Computed values

Compound	Symmetry	Case	Functional	Remark	Result
Ga3TeSeS	Cm	sheet, 2 layers	r2SCAN+D3(BJ)	-	hole mass (harmonic mean over directions) 0.229 m_e
NiCuAl4	P-3m1	-	MACE-MPA-0 (machine-learned potential)	-	lowest optical phonon at the zone centre (negative if imaginary) 59.87 cm⁻¹
Rb2CoO3	Cmce	(001) surface, 13.0 Å film	CHGNet 0.3.0 (machine-learned potential)	not the ground state	surface energy 0.17 J/m2
Mn2FeCo	-	slab cut parallel to the (11-20) plane, thickness ≈ 7 Å, Cr substituted for the outermost Mn	PBEsol	doubtful	net moment 0.87 μB/atom
Au5In2	C2/c	-	r²SCAN	doubtful: it includes the strain energy of another functional's geometry	energy of formation -0.15 eV/atom
LuAg4	I4/m	(110) surface, 9.4 Å film	PBEsol	-	density of states within about 0.2 eV of the Fermi level 0.419 states/eV per atom
Sc2Zn2Al	P4/mbm	(100) surface, 13.4 Å film	AM05	-	work function 2.60 eV
Li2O	Fm-3m	(311) surface, 18.0 Å film	HSE06	-	surface energy 1.57 J/m2
Zr3TaWC5	R3m	vanadium replacing Zr (site 3 of 3), substitution level 1/12	PBEsol	-	density of states within about 0.4 eV of the Fermi level 0.254 states/eV per atom
Co10InRh3Ni2	Pm	-	HSE06	-	density of states within about 0.4 eV of the Fermi level 0.330 states/eV per atom; spin polarisation near the Fermi level -26.71 %; largest spin moment on one atom 2.208 μB
Mo2P3As	Cm	(010) slab, slab thickness = 7.9 Å	LDA	-	work function 4.64 eV
HfTiS2Se2	P2/m	-	rVV10	-	volume 22.7 Å³/atom
Ru2CoAl3	P-3m1	Ni substituting for Ru, 1 in 12	LDA	doubtful: it includes the strain energy of another functional's geometry	substitution energy -0.44 eV
CsGaSe2	C2/c	(001) surface, 11.3 Å film	r²SCAN	-	ionization energy 5.32 eV
HfZrSn2Se8	P-3m1	-	B1WC	-	calculated widest gap near the Fermi level 1.140 eV; calculated gap between filled and empty levels 1.140 eV
Mn2FeAs	F-43m	(110) slab, slab thickness = 10.0 Å	PBEsol+DMFT	-	largest lasting moment of a d shell in the paramagnet 3.353 μB; largest instantaneous moment of a d shell 3.547 μB